formula; space group; system; functional; remark; ΔE_sub [eV]
GaCoMn2; F-43m; vanadium at the cobalt position, sublattice concentration 1/8; DFT-r2SCAN; doubtful; -0.23